formula & space group & system & method & remark & result \\
\hline
Ca2HfO4 & Pbam & at 300 K & r2SCAN & - & cubic anharmonicity of the forces at classical thermal amplitudes as a percentage of the harmonic term 16; percent of heat-carrying phonon scattering due to four-phonon processes 6; coherences' conductivity κ$_C$ as a percentage of total lattice thermal conductivity 4 \\
Ba$_3$IrO$_6$ (barium iridium oxide) & P4/mnc & - & r2SCAN & - & NN Ir–O separation 1.93 Å; NN Ba–O separation 2.52 Å \\
Tl$_2$CdGeTe$_4$ & I$\bar{4}$2m & holes & r2SCAN + spin-orbit coupling & The undoped crystal's own electrons and holes change the coefficient by 10 μV/K or more up to 10¹⁹ per cm³ at 600 K and up to 10¹⁹ at 900 K, and the second set's often at heavier doping and lower temperature too. Those values, of which some even have their sign reversed, hang on the gap, and on giving electrons and holes the same relaxation time. r2SCAN usually makes a gap too narrow. HSE06 gives these bands a gap of 0.59 eV & thermopower at 300 K for a doping level of 1e+18 cm⁻³ 428 μV/K; thermopower at 300 K for a doping level of 1e+19 cm⁻³ 234 μV/K; thermopower at 300 K for a doping level of 1e+20 cm⁻³ 77 μV/K; thermopower at 300 K for a doping level of 1e+21 cm⁻³ 39 μV/K \\
Mg2MnF6 & P-31m & - & r2SCAN+U & without LO-TO splitting & highest Γ-point phonon frequency 474 1/cm \\
CoGaAlO$_4$ (cobalt gallium aluminum oxide) & P4$_1$ & - & HSE06 & - & high-frequency dielectric constant 3.63; index of refraction (n) 1.91; double refraction 0.008; R (below E$_g$) 0.097; electronic polarisability 7.65 Å³ per formula unit \\
HfSi2O6 & C2/c & at 300 K & r2SCAN & - & κ$_L$ along a in a single 100 nm grain 5.3 W/mK; intragrain lattice thermal conductivity along b for a grain size of 100 nm 5.3 W/mK; κ$_L$ ∥ c (within one 100 nm grain) 10 W/mK \\
YInSe$_3$ (yttrium indium selenide) & R3m & - & r2SCAN+rVV10 & - & mean phonon frequency ⟨ω⟩ for Y atoms 147 1/cm; mean phonon frequency ⟨ω⟩ for In atoms 123 1/cm; mean phonon frequency ⟨ω⟩ for Se atoms 139 1/cm \\
hexagonal Y$_2$O$_3$ & P$\bar{3}$m1 & - & r2SCAN & - & mean on-site force constant Φ$_{ii}$ of Y 248 N/m; mean on-site force constant Φ$_{ii}$ of O 168 N/m \\
CaSn2P2 & P63/mmc & - & r2SCAN and r2SCAN+rVV10 & has imaginary modes & high-frequency dielectric constant 9.10; vibrational part of the static dielectric constant 3.66; index of refraction (n) 3.02; double refraction 0.600; R (below E$_g$) 0.252; electronic polarisability 25.0 Å³ per formula unit \\
baddeleyite-type NbON & - & electrons & HSE06 + spin-orbit coupling & - & peak relaxation-time-normalized power factor at 300 K with S at least 100 μV K⁻¹ in absolute value 12 ×10¹⁰ W/(m K² s) \\
Ni$_3$Ti$_3$Te$_2$O$_{16}$ & Cm & - & r2SCAN+U and HSE06 & signs depend on the cell's orientation & piezoelectric modulus d$_{11}$ -4.0 pC/N; piezoelectric modulus d$_{12}$ 0.7 pC/N; piezoelectric modulus d$_{13}$ 1.6 pC/N; piezoelectric modulus d$_{15}$ 7.7 pC/N; piezoelectric modulus d$_{24}$ -2.8 pC/N; piezoelectric modulus d$_{26}$ 1.1 pC/N \\
magnetoplumbite-type SrAl$_{12}$O$_{19}$ & - & - & r2SCAN & has imaginary modes; without LO-TO splitting & highest Γ-point phonon frequency 886 1/cm \\
Sb$_4$Te$_3$ & R$\bar{3}$m & - & r2SCAN+rVV10 & - & rms vibrational amplitude of antimony along a single axis at T = 298 K 0.120 Å; rms vibrational amplitude of tellurium along a single axis at T = 298 K 0.107 Å \\
Ca$_3$SiO$_5$ & P6$_3$mc & electrons & HSE06 + spin-orbit coupling & - & thermopower at 300 K for a doping level of 1e+18 cm⁻³ -401 μV/K; thermopower at 300 K for a doping level of 1e+19 cm⁻³ -210 μV/K; thermopower at 300 K for a doping level of 1e+20 cm⁻³ -68 μV/K \\
Sc$_5$SeS$_4$ & R$\bar{3}$m & - & r2SCAN & - & temperature coefficient of resistivity at 300 K 0.36 % per K; 77 K resistivity 8.3 μΩ·cm; lowest 8 nm nanowire resistivity among the three axes at 300 K 56 μΩ·cm; current-weighted electron mean free path at 300 K 2.4 nm; Drude relaxation time at 300 K 4.0 fs; electronic part of the thermal conductivity at 300 K derived from the electrical resistivity via the W–F law 14 W/mK \\
MnFe(PO$_4$)$_2$ & Pmn2$_1$ & - & r2SCAN+U and HSE06 & - & elastic stiffness C44 51.4 GPa; elastic stiffness C55 31.8 GPa; elastic stiffness C66 3.6 GPa \\